1. Mg2Zn [C2/c], (001) surface, 5.0 Å film: DFT (PBE) average DOS within approximately ±0.2 eV of the Fermi level 0.509 states/eV per atom
2. WC, film with its surfaces parallel to the (11-20) planes, thickness ~9 Å, As replacing the outermost C atoms: r2SCAN meta-GGA average DOS within approximately ±0.2 eV of the Fermi level 0.435 states/eV per atom